{"formula": "As3PPd2", "sg": "P1", "xc": "WC", "remark": "doubtful: it includes the strain energy of another functional's geometry", "mixing energy relative to PdAs2 and PdP2 in the C2/c structure [meV per atom]": 15.24}